| Crystal | Space group | Case | Method | Remark | Result |
|---|---|---|---|---|---|
| amorphous-phase HfSiO4 | - | reaction Si-O + CH3OH → Si-OCH3 + H-O of one molecule with one Si-O bond, at one 1.62 Å bond picked for a low transition state, with the attacked Si bonded to 4 O, and the leaving O to 1 Si and 2 Hf at angles of 93° and 171° to the bond | transition-state theory on r2SCAN+rVV10 | not checked against measurements; a learned potential made the glass; other bonds change too; the search is unsure in glasses with a metal; the highest of 2 saddles; includes the molecule's move from another atom, where it may react more easily; the attacked bond doesn't fully break; a higher saddle may lie on the way; no tunnelling or back reaction | log10 of the rate constant in s⁻¹ (once the molecule is beside the bond, 400 °C) 3.6; log10 of the rate constant in s⁻¹ (once the molecule is beside the bond, 900 °C) 7.6 |
| reaction cyclo[CCHCHCHCHCH]* → cyclo[CCCHCHCHCH]* + H* on Ru/Si-terminated CsCl-type RuSi(110) precovered with 12.3 Si per nm² | - | 0.97 nm² cell | optB88-vdW//rev-vdW-DF2 | the same calculation in rev-vdW-DF2 missed its lab check on clean surfaces' barriers; the barrier may be too high, as the path starts above the reactants' lowest state; the surface itself rearranges | reverse activation barrier from the separately adsorbed products 1.34 eV; energy of the transition state less that on the clean surface, both relative to the gas -0.01 eV |
| ZnTe | F-43m | Ge on Te's site, charge -2, no free-carrier scattering, 1e20 defects/cm³ | HSE06 (partly with r2SCAN force constants) + T-matrix and Boltzmann transport | the same calculation in r2SCAN missed its lab check on dopants that give free carriers; the change in the bonds probably reaches beyond the atoms calculated | mean phonon-defect scattering rate from the mass change alone (0.5 THz) 0.017 ns⁻¹; mean phonon-defect scattering rate from the mass change alone (1 THz) 0.34 ns⁻¹; mean phonon-defect scattering rate from the mass change alone (1.5 THz) 3.2 ns⁻¹; mean phonon-defect scattering rate from the mass change alone (2 THz) 8.7 ns⁻¹ |
| a single Zn adatom on Ag(100) | - | - | r2SCAN+rVV10 | - | energy change on exchange with a surface atom 0.162 eV |
| Ta5N6 | P63/mcm | interstitial fluorine diffusion, in the fastest direction, along [001] | RPBE + harmonic transition-state theory on rescaled r2SCAN geometries and vibrations | not checked against measurements; the real crystal is probably full of vacancies, unlike this ideal one; one saddle of the network is mostly a move of host atoms, with an assumed prefactor; most of the impurity would be trapped at vacancies, so a measured diffusivity would be lower | log10 of the diffusivity in m²/s (100 °C) -37.4; log10 of the diffusivity in m²/s (400 °C) -23.8; log10 of the diffusivity in m²/s (800 °C) -17.5; activation energy of diffusion (Arrhenius slope at 400 °C) 2.26 eV; log10 of the diffusion prefactor D0 in m²/s (400 °C) -6.9 |
| SiO2(101) surface (α-cristobalite) bearing 4.9 OH/nm² as single silanols | - | reaction O-Mn(iPr-amd)* + N2H4 → O-Mn(NHNH2)* + HiPr-amd (co-reactant's ligand exchange; following O-H* + Mn(iPr-amd)2 → O-Mn(iPr-amd)* + HiPr-amd; the grafted Mn is bonded to one O and one OH of the surface; iPr-amd = N,N'-diisopropylacetamidinato), 1.63 nm² cell | ωB97M-V//r2SCAN+rVV10 | r2SCAN+rVV10 missed its lab check on barriers; a barrierless path may exist; a lower path may exist | activation barrier (from the adsorbed state) 0.87 eV; transition-state energy (relative to the separated reactants) -0.26 eV; reverse barrier (from the adsorbed products) 0.19 eV; overall barrier (largest rise from any state to a later one, desorption included) 2.00 eV |
| amorphous InGaZnO4 with 6.9 OH per nm² | - | band of the O-H stretch of weakly hydrogen-bonded OH bonded to Ga and W (one mode per cell) at the reacting site after the step O-H* + WF6 → O-WF5* + HF, 1.2 nm² cell | r2SCAN+rVV10 | not checked against measurements; one small patch, and a learned potential made the glass; the product may have lower forms | infrared intensity (per cell, field normal to the surface) 84 km/mol |
| the gas-phase ion-pair formation e⁻ + Si(nBu)Cl3 → SiCl3⁻ + nBu⁺ (rearranged) + e⁻ | - | - | CCSD(T)//ωB97X-D3(BJ) | not checked against measurements | thermochemical threshold energy at 0 K 8.18 eV |